DFT results

We ran PET-MAD-S 1.6 (machine-learned potential) on ScInN$_{2}$ (space group R$\bar{3}$m) (applied [0001]–[1$\bar{1}$00] shear of +5.4%) and found that its energy relative to the unstrained cell is 9.769 meV/atom and its shear stress is 4.924 GPa.
When α-zirconium (space group P6$_{3}$/mmc) (under biaxial strain of +2% in the (0001) plane, other dimensions fixed) is calculated with EAM (force field), the energy relative to the unstrained cell is 13.89 meV/atom and the mean in-plane stress, positive in tension is 4.962 GPa.
We ran GFN1-xTB (tight binding) on Pt (platinum) (space group Fm$\bar{3}$m) (under biaxial strain of +2.4% in the (001) plane, other dimensions fixed) and found that its energy relative to the unstrained cell is 24.12 meV/atom and its mean in-plane stress, positive in tension is 8.154 GPa.
We ran PET-MAD-S 1.6 (machine-learned potential) on AlB2-type TiB2 (space group P6/mmm) (-3% biaxial strain in the (0001) plane) and found that its energy relative to the unstrained cell is 29.52 meV/atom and its mean in-plane stress, positive in tension is -19.29 GPa.